Simulation summary

r2SCAN predicts that AuCo₄Cu₅Ca₂Ge₄O₂₄ [P2/m, #10] has a maximum atomic magnetic moment μ_max of 0.64 μB, a magnetisation μ_0M of 0.06 T and a magnetic energy difference ΔE = E_other − E_FM (lowest-energy other order) of 17 meV per magnetic atom.

r2SCAN gives Pd₃Co₂ [R3̄m, #166] a maximum atomic magnetic moment μ_max of 2.11 μB, a magnetisation μ_0M of 0.83 T, an absolute DOS spin polarization at E_F of 66 % and a magnetic energy difference ΔE = E_other − E_FM (lowest-energy other order) of 7 meV per magnetic atom.

r2SCAN predicts that Mn2Cu [Immm] has a maximum atomic magnetic moment μ_max of 3.68 μB, a magnetisation μ_0M of 0.00 T and an absolute DOS spin polarization at E_F of 0.00 %.

r2SCAN predicts that Zr₃MnN₅ [C2/m, #12] has a maximum atomic magnetic moment μ_max of 2.74 μB, a magnetisation μ_0M of 0.00 T, an absolute DOS spin polarization at E_F of 0.00 % and a magnetic energy difference ΔE = E_other − E_FM (lowest-energy other order) of -128 meV per magnetic atom.

r2SCAN predicts that MnMo₂Hf [P4/nmm, #129] has a maximum atomic magnetic moment μ_max of 3.93 μB, a magnetisation μ_0M of 0.00 T and an absolute DOS spin polarization at E_F of 0.00 %.

r²SCAN+rVV10 predicts that NiFeNbAs [Cmcm, #63] has a maximum atomic magnetic moment μ_max of 2.94 μB and an absolute DOS spin polarization at E_F of 42 %.

r²SCAN+U gives MnGeSbO₆ [Pmn2₁, #31] (remark: the magnetic order is undecided) a maximum atomic magnetic moment μ_max of 3.38 μB, a magnetisation μ_0M of 0.47 T, an absolute DOS spin polarization at E_F of 65 % and a magnetic energy difference ΔE = E_other − E_FM (lowest-energy other order) of 0.0 meV per magnetic atom.

r2SCAN gives Ni₄CoSc [F4̄3m, #216] a maximum atomic magnetic moment μ_max of 1.89 μB, a magnetisation μ_0M of 0.52 T, an absolute DOS spin polarization at E_F of 72 % and a magnetic energy difference ΔE = E_other − E_FM (lowest-energy other order) of 88 meV per magnetic atom.

r²SCAN+U gives Fe₁₇Rb₁₃O₃₂ [P1, #1] a maximum atomic magnetic moment μ_max of 3.86 μB, a magnetisation μ_0M of 0.06 T and a magnetic energy difference ΔE = E_other − E_FM (lowest-energy other order) of -331.4 meV per magnetic atom.

r²SCAN+rVV10 gives TiCrZnSe₃S [Pmm2, #25] a maximum atomic magnetic moment μ_max of 2.89 μB, a magnetisation μ_0M of 0.00 T and a magnetic energy difference ΔE = E_other − E_FM (lowest-energy other order) of -1 meV per magnetic atom.

r2SCAN gives VTaTi₂N₆ [P222₁, #17] a maximum atomic magnetic moment μ_max of 1.27 μB, a magnetisation μ_0M of 0.00 T, an absolute DOS spin polarization at E_F of 0.00 % and a magnetic energy difference ΔE = E_other − E_FM (lowest-energy other order) of -65 meV per magnetic atom.

r²SCAN+U gives Nb₂TiO₄ [Pm, #6] (remark: the magnetic order is undecided) a maximum atomic magnetic moment μ_max of 1.03 μB, a magnetisation μ_0M of 0.10 T, an absolute DOS spin polarization at E_F of 14 % and a magnetic energy difference ΔE = E_other − E_FM (lowest-energy other order) of -12 meV per magnetic atom.